Calculated properties

Crystal	Theory	Remark	Minimum Ta-Ta internuclear distance [Å]
Σ33 (225)[1-10] symmetric tilt grain boundary in bcc Ta	r2SCAN	may depend on the cell's size	2.53